Computed values

According to r²SCAN, a (0001)-oriented surface of rhombohedral Zn4Al (No. 166) (10.9-Å-thick slab) has a calculated band gap of 0.00 eV.

At the HSE06 level, tetragonal Be2Nd2SiO7 (No. 113) shows a calculated band gap of 5.14 eV.